With GGA-PBEsol, we obtain for orthorhombic CrMn2C in Cmcm a cell volume per atom of 9.0 Å^3/atom.
Calculations on the (001) surface of AgS2 in Pa-3 (6.1 Å film) with PET-OMAD-S (machine-learned potential) yield a surface energy per unit area of 0.20 J/m^2.
With PET-MAD-S 1.6 (machine-learned potential), we obtain for tetragonal ScZr4N4 in I4/m a G_Hill of 133.8 GPa, a Young's modulus E in the Hill approximation of 325.6 GPa, a second-order elastic constant C11 of 365.8 GPa, a second-order elastic constant C12 of 104.6 GPa, a second-order elastic constant C13 of 88.31 GPa and a second-order elastic constant C33 of 430.4 GPa.
With SevenNet-0 (machine-learned potential), we obtain for an Au substitutional on Al in Heusler TiCu2Al (substituted fraction x = 1/8) a substitution energy of 0.22 eV.
With GGA-PBEsol, we obtain for monoclinic ordered Cs0.875Na0.125Te in Cm a crystallographic density Dx of 4.920 g/cm3, a mean distance to the closest neighbouring atom of 3.221 Å, a unit cell dimension a of 12.21 Å, a cell parameter along the b axis of 9.953 Å, a lattice parameter c of 10.97 Å and a cell angle beta (conventional cell) of 92.34 °.
Calculations on cubic V2MoMn in F-43m with WC yield a computed band gap Eg of 0.00 eV.
With HISS, we obtain for a (001) slab of tetragonal VNbO4 in I41/a (7.6 Å slab) a highest spin moment of any atom of 1.629 Bohr magnetons.
With HSE, we obtain for a Ga substitutional on Mo in A15 trimolybdenum silicide (substituted fraction x = 1/24) a DOS near EF (about ±0.4 eV) of 0.389 states/eV per atom.
With HSE, we obtain for a (010) slab of orthorhombic Rh2B in Pnma (7.5 Å slab) a WF of 4.76 eV.
With r²SCAN+D3(BJ)-ATM, we obtain for tetragonal Ti3InAl2 in P4/mmm a DOS near EF (about ±0.2 eV) of 0.746 states/eV per atom.
Calculations on Mg substituting for Ca in Ca3YAu4 in Im-3m (1 in 12) with AM05 yield a DOS near EF (about ±0.4 eV) of 0.626 states/eV per atom.
With r²SCAN, we obtain for triclinic ScPtO4 in P-1 a crystallographic density Dx of 6.891 g/cm3, a mean distance to the closest neighbouring atom of 1.807 Å and an average distance between Sc and its 8 nearest neighbours of 2.393 Å.
With GGA-PBEsol, we obtain for a Ni substitutional on Si in beta-distrontium silicate (substituted fraction x = 1/4) a total magnetic moment per cell of 4 Bohr magnetons and a highest spin moment of any atom of 1.881 Bohr magnetons.
Calculations on orthorhombic CaAgSb in Pnma with r²SCAN (remark: doubtful: it includes the strain energy of another functional's geometry) yield an E_f of -0.79 eV atom⁻¹.
With r²SCAN, we obtain for tetragonal La4Cu8Ge2Sb5P in I-42m a cell volume per atom of 20.3 Å^3/atom.
Calculations on a thin film exposing the (110) face of ordered W0.5Mo0.5Ge2 (around 9 angstroms thick, outermost molybdenum swapped out for titanium) with r²SCAN yield a DOS near EF (about ±0.2 eV) of 0.682 states/eV per atom.
Calculations on CsNa5As2 in Immm with r²SCAN yield a cell volume per atom of 33.1 Å^3/atom.
With r²SCAN, we obtain for Sr3CaSn2O8 in Amm2 an electron effective mass m* of 0.37 m_e.
With PET-OMat-S (machine-learned potential), we obtain for monoclinic Sc2TaBC in C2 a K0 of 114 GPa.
Calculations on a neutral Ge-on-Sn antisite (site 2 of 3) in Sn3Ge2 in I-4m2 (30-atom cell) with GGA-PBEsol yield a DOS near EF (about ±0.4 eV) of 0.102 states/eV per atom.
Calculations on neutral Zn on the Hg site in rhombohedral HgZn3S3Se in R3m (32 atoms per supercell, pure elements as reference) with SevenNet-l3i5 (machine-learned potential) yield a defect formation enthalpy ΔHf of -1.42 eV.
Calculations on an Al substitutional on Cd (site 1 of 5) in trigonal Cd5HgS3Se3 in P3m1 (substituted fraction x = 1/15) with N12 yield a computed largest energy gap near the Fermi level of 0.232 eV and a computed energy separation between the highest filled and lowest empty states of 0.000 eV.
Calculations on orthorhombic Mn2IrRh2PtAlGa in I212121 with SevenNet-0 (machine-learned potential) yield an E_f of -0.59 eV atom⁻¹.
With DFT-LDA, we obtain for monoclinic In3Ga3PSb5 in Cm (remark: doubtful: it includes the strain energy of another functional's geometry) an E_f of -0.11 eV atom⁻¹.